DFT results

Task: estimate the vdW-DF-C09 result for AlIn7P3As2Sb3 [#6] (remark: doubtful: it includes the strain energy of another functional's geometry).
Answer: formation energy referenced to the Pm phases of In8P3As2Sb3 and Al8P3As2Sb3 0.285 meV/atom

Q: What does vdW-DF-C09 give for Al7InP3As2Sb3 [#6] (remark: doubtful: it includes the strain energy of another functional's geometry)?
A: The formation energy referenced to the Pm phases of In8P3As2Sb3 and Al8P3As2Sb3 is 11.04 meV/atom.